{"compound": "W/o-Hf₀.₅Zr₀.₅O₂/W stack in short circuit ((001)-oriented Pca2_1 film, (110)-oriented metal)", "system": "8 cation planes thick, ordered alloy, bcc W strained to fit the film, abrupt single-domain model, polarization counted from cubic fluorite, with 1/2 O added and 1/2 H added for each outermost cation at its top interface, polarized toward the top interface", "method": "PBEsol on r2SCAN+rVV10 geometries", "remark": "not checked against measurements", "Δ(E_CBM − E_F) at the top interface relative to the stoichiometric termination [eV]": -0.22}